Task: estimate the r2SCAN+U+rVV10 result for WSCl4 (space group P-1).
Answer: electron effective mass for density of states calculations 6.1 m_e, effective density of states in the conduction band at 300 K 3.8e+20 cm^-3, energy separation between the two lowest conduction bands 0.11 eV, hole effective mass m_h* 4.9 m_e, hole density-of-states effective mass 8.5 m_e and valence-band effective DOS at 300 K 6.2e+20 cm^-3

Q: What does r2SCAN+rVV10 give for YZnCl5 (space group C2/c)?
A: The electron effective mass for density of states calculations is 1.3 m_e, the effective density of states in the conduction band at 300 K is 3.5e+19 cm^-3, the energy separation between the two lowest conduction bands is 0.45 eV, the hole effective mass m_h* is 4.3 m_e, the hole density-of-states effective mass is 7.3 m_e and the valence-band effective DOS at 300 K is 4.9e+20 cm^-3.